Calculated properties

DFT (PBEsol) predicts that Ti2MoP2 in No. 127 has a formation energy of -1.06 eV per atom.
r²SCAN+D3(BJ) predicts that HgZnSeTe in No. 6 has a theoretical widest gap near the Fermi level of 0.227 eV and a theoretical gap between filled and empty levels of 0.227 eV.
MS-B86bl predicts that the (101) surface of Sc2BiO2 in I4/mmm (7.0 Å film) (remark: doubtful: it includes the strain energy of another functional's geometry) has a surface energy of 0.86 J/m².
DFT (PBEsol) gives SrMnPdAs2 in No. 119 a volume of 19.5 Å³ per atom.
r2SCAN meta-GGA predicts that NaMg2AlSe2S2 in Fmm2 has a shear modulus (Hill average) of 15.22 GPa, a Young's modulus (Hill average) of 41.09 GPa, a highest zone-centre vibration of the computed cell of 432.7 cm⁻¹, a Poisson's ratio (Hill average) of 0.350, a longitudinal speed of sound in a polycrystal of 4.924 km/s and a transverse speed of sound in a polycrystal of 2.364 km/s.
PET-MAD-S 1.6 (machine-learned potential) gives the Cd_Ga defect in Ba2Au6ZnGa in No. 166 (substituted fraction x = 1/4) a substitution energy of 1.05 eV.
r2SCAN meta-GGA predicts that the (001) face of LaRhSi in No. 198 (12.7 Å thin film) has a surface energy of 1.43 J/m².
HSE06 hybrid DFT predicts that the Ge_Te^0 defect in a sheet of GeRhTe3 (supercell size: 30 atoms) has a theoretical widest gap near the Fermi level of 0.814 eV and a theoretical gap between filled and empty levels of 0.814 eV.
mBEEF predicts that Rh substituting for Ge (site 1 of 3) in CaGe2O5 in P-1 (1 in 8) (remark: doubtful) has a theoretical widest gap near the Fermi level of 1.779 eV.
MACE-MPA-0 (machine-learned potential) predicts that V5S4 in No. 87 has a formation energy of -0.89 eV per atom.
r²SCAN+rVV10 predicts that Ca substituting for Mg (site 6 of 6) in Mg4YCu in Cmmm (1 in 32) has a density of states within about 0.4 eV of the Fermi level of 0.503 states/eV per atom.
MACE-MPA-0 (machine-learned potential) predicts that Sr10TeSSe8 in No. 65 has an energy of mixing from Sr5SSe4 and Sr5TeSe4 in the I4/mmm structure of 4.774 meV/atom.
rVV10 predicts that the Vac_S^0 defect (site 2 of 3) in MoVS3Se in No. 25 (pure-element reservoirs, 24-atom supercell) has a formation energy of 2.43 eV.
HISS predicts that the V_Al^0 defect in Ti2NiAl in No. 139 (supercell size: 32 atoms) has a density of states within about 0.4 eV of the Fermi level of 0.623 states/eV per atom.
HSEsol gives the (100) face of Ti5WGe2Si2 in No. 65 (5.3 Å thin film) a theoretical band gap of 0.00 eV.
HSE06 hybrid DFT gives InAl5N6 in No. 156 a theoretical widest gap near the Fermi level of 2.641 eV and a theoretical gap between filled and empty levels of 2.641 eV.
HSE06 hybrid DFT predicts that the (001) surface of MgZrRh in Pnma (4.1 Å film) (remark: doubtful: it includes the strain energy of another functional's geometry) has a surface energy of 1.86 J/m².
r2SCAN meta-GGA predicts that the Co_Ni defect in Ti4NiCu in No. 123 (substituted fraction x = 1/4) has a substitution energy of 0.20 eV.
SOGGA predicts that the Hg_Zn defect (next to 6 Cu and 6 Zn) in Cu4Zn5 in No. 139 (substituted fraction x = 1/15) (remark: doubtful: it includes the strain energy of another functional's geometry) has a substitution energy of 0.64 eV.
r2SCAN meta-GGA predicts that the (100) face of Hf2Ni2Au in No. 127 (6.9 Å thin film) has a density of states within about 0.2 eV of the Fermi level of 0.633 states/eV per atom.
LAK gives the Hf_Sc defect in rocksalt scandium(III) nitride in No. 225 (12.5% Hf doping) a density of states within about 0.4 eV of the Fermi level of 0.103 states/eV per atom.
r²SCAN+rVV10 gives the (100) face of WFe2Ni in No. 119 (3.6 Å thin film) a density of states within about 0.2 eV of the Fermi level of 0.789 states/eV per atom, a spin polarisation near the Fermi level of -37.30 % and a largest spin moment on one atom of 3.109 μB.
HSE12 predicts that TiNbMoGa in No. 99 has a density of states within about 0.4 eV of the Fermi level of 0.278 states/eV per atom.
HSE06 hybrid DFT gives the (0001) surface of Fe3Ir in R-3m (5.1 Å film) a magnetic moment of 2.51 μB per atom.